According to DFT-HSE06, a (010)-oriented monoclinic LaYO4 surface (Cm, #8) (slab thickness = 7.9 Å) has an electron affinity (EA) of 0.88 eV.
According to r²SCAN+rVV10, a W atom occupying a Hg lattice site in cinnabar (mercury sulfide) (P3221, #154) (1/12 substitution) has an a-axis lattice constant of 4.018 Å, an average distance from the impurity site to the 2 nearest atoms of 2.413 Å and a volume change per atom of -3.674 %.
According to DFT-r2SCAN, rhombohedral Lu3InS6 (R-3, #148) has a reciprocal of the direction-averaged inverse hole effective mass of 2.244 m0.
According to DFT-HSE06, a (100)-oriented monoclinic Y2Rh2Zn surface (C2/c, #15) (slab thickness = 14.3 Å) (remark: doubtful: it includes the strain energy of another functional's geometry) has a surface energy of 1.35 J m⁻².
According to vdW-DF-cx, the (100) surface of CuSbSe (Pmn21) (3.8 Å film) has an electron affinity (EA) of 4.22 eV.
According to HSEsol, monoclinic Sn3O4 (tritin tetroxide) (P21/c, #14) has a calculated direct band gap of 2.798 eV.
According to DFT-PBEsol, the (001) surface of BaPd8P2 (C2/m) (15.0 Å film) has a WF of 4.84 eV.
According to BEEF-vdW, a neutral Zr vacancy in tetragonal ordered Hf0.75Zr0.25C (P4/mmm, #123) (32-atom host supercell) has a density of electronic states g(E) within roughly 0.4 eV on either side of the Fermi level of 0.247 states/eV per atom.
According to DFT-HSE06, a Mn atom occupying a Si lattice site in wurtzite-stannite copper zinc silicon selenide (1/4 substitution) has a substitutional energy of 0.80 eV.
At the DFT-PBEsol level, the (100) surface of CaNiCN (P4/nmm) (10.3 Å film) shows a density of electronic states g(E) within roughly 0.2 eV on either side of the Fermi level of 0.439 states/eV per atom.
At the vdW-DF3-opt2 level, a thin film exposing the (10-10) face of Zr6CO2 (slab thickness of about 15 Å, indexed in the ordered cell, O atoms nearest the surface replaced with Se) shows a calculated bandgap energy of 0.00 eV.
According to DFT-HSE06, a (11-20)-oriented rhombohedral AuSb surface (R-3m, #166) (slab thickness = 8.2 Å) has a density of electronic states g(E) within roughly 0.2 eV on either side of the Fermi level of 0.271 states/eV per atom.
At the r²SCAN+D3(BJ) level, a Bi atom occupying a Sb lattice site in orthorhombic Mg2InSbN4 (Pmn21, #31) (1/4 substitution) shows a calculated width of the largest electronic gap close to EF of 1.302 eV and a calculated occupied-unoccupied gap of 1.302 eV.
At the DFT-PBEsol level, a neutral Sb vacancy (site 4 of 4) in monoclinic In8PAs3Sb4 (Pm, #6) (32-atom host supercell) (remark: doubtful) shows a M_tot per cell of 0.388 μ_B and a largest local spin magnetic moment μ_spin of 0.033 μ_B.
According to GW (G0W0 from r²SCAN), a (001)-oriented monoclinic BaAs3 surface (P21/c, #14) (slab thickness = 8.5 Å) has a calculated direct band gap of 1.312 eV.
At the HSE06+D3 level, orthorhombic silicon disulfide (Ibam, #72) shows a calculated width of the largest electronic gap close to EF of 4.065 eV and a calculated occupied-unoccupied gap of 4.065 eV.
According to DFT-PBEsol, tetragonal Mn2FeCo (I-4m2, #119) (remark: doubtful) has a lowest zone-centre optic mode frequency (negative when imaginary) of 202.2 cm^-1.
According to DFT-PBEsol, a Cu atom occupying an Ir lattice site in hexagonal CaIr2Al9 (P6/mmm, #191) (doped with 16.7% copper) has a density of electronic states g(E) within roughly 0.4 eV on either side of the Fermi level of 0.271 states/eV per atom.
At the HISS level, a thin film exposing the (001) face of YMnGe (slab thickness of about 14 Å, indexed in the ordered cell, Y atoms nearest the surface replaced with La) shows a density of electronic states g(E) within roughly 0.2 eV on either side of the Fermi level of 0.312 states/eV per atom, a DOS spin polarization near EF of -31.74 % and a largest local spin magnetic moment μ_spin of 4.038 μ_B.
According to DFT-r2SCAN, an O atom occupying a S lattice site in chalcopyrite copper aluminum disulfide (1/16 substitution) has a substitutional energy of -1.96 eV.
According to SOGGA, orthorhombic ordered MgTe0.75S0.25 (Amm2, #38) (remark: doubtful: the cell and its end members may not have kept one structure) has an excess enthalpy over a mechanical mixture of P42/mnm MgTe and P42/mnm MgS of 30.38 meV/atom.
According to DFT-PBEsol, a Sr atom occupying a Ba lattice site (site 3 of 3) in orthorhombic Ba5Pd2Sn (Fmmm, #69) (1/20 substitution) has a substitutional energy of -0.09 eV.
At the DFT-PBEsol level, Zr2Ru3NiSi2Ge (Amm2) shows a formation energy of -0.65 eV per atom.
According to r²SCAN+D3(BJ)+SOC, a Si atom occupying a Ge lattice site in cubic V6GeSb (Pm-3, #200) (1/4 substitution) has a substitutional energy of -0.47 eV.
At the DFT-r2SCAN level, an O atom occupying a N lattice site in pyrite-type GeN2 (Pa-3, #205) (1/16 substitution) shows an a-axis lattice constant of 4.696 Å, a ⟨dNN⟩ at the dopant site of 1.954 Å and a volume change per atom of 0.842 %.
At the DFT-r2SCAN level, a Sn atom occupying a Ge lattice site (site 1 of 2) in tetragonal La8Ge5Te (I-4, #82) (1/10 substitution) shows a density of electronic states g(E) within roughly 0.4 eV on either side of the Fermi level of 0.697 states/eV per atom.
At the DFT-HSE06 level, neutral Cu on the Te site (3-fold site) in orthorhombic SrScCuTe3 (Cmcm, #63) (36-atom host supercell) shows a calculated width of the largest electronic gap close to EF of 1.170 eV and a calculated occupied-unoccupied gap of 0.000 eV.
According to N12, monoclinic Au8Ag2InSn (C2/m, #12) has a cell volume per atom of 18.1 Å^3/atom.
According to DFT-r2SCAN, a neutral Ni interstitial in ZrNiSi (Pnma) (24-atom cell, from the pure elements) has a ΔEf of 2.28 eV.
At the DFT-r2SCAN level, orthorhombic SrGaBi (Pnma, #62) shows a cell volume per atom of 32.4 Å^3/atom.
According to PBEsol+D3(BJ), the (100) surface of orthorhombic PbO2 (lead dioxide) (Pnma, #62) (slab thickness = 8.1 Å) (remark: doubtful: it includes the strain energy of another functional's geometry) has a surface energy of 0.93 J m⁻².
According to TM, orthorhombic MgCd2S2Se (Imm2, #44) has a calculated width of the largest electronic gap close to EF of 1.556 eV and a calculated occupied-unoccupied gap of 1.556 eV.